## WPBr, sheet
DFT-PBE results
calculated band gap: 0.34 eV

## ordered InTe0.5Se0.25S0.25 (Cm), sheet, layer number N = 1
rev-vdW-DF2 results
hole mass (harmonic mean over directions): 0.213 m_e